crystal & case & method & remark & O K-edge absorption cross section at the 1st of 2 peaks [Mb] & X-ray absorption cross-section σ at the 2nd of 2 O K-edge peaks [Mb] \\
\hline
amorphous InGaZnO4 of low density (5.53 g/cm³) & O atom (neighbours In at 2.10 Å (which has 5 O), In at 2.17 Å (5 O), In at 2.26 Å (6 O), In at 2.35 Å (6 O); 2.31 Å from the defect) at an O vacancy (charge +2; the missing O was bonded to 2 In and 2 Ga; nearest metals In at 2.3 Å, Ga at 2.5 Å, In at 2.6 Å, Ga at 3.0 Å and Ga at 3.3 Å), 1 eV broadening, energy scale calibrated to ZnO's measured peak & r²SCAN with a full core hole & not checked against measurements; a learned potential made the glass & 1.14 & 0.71 \\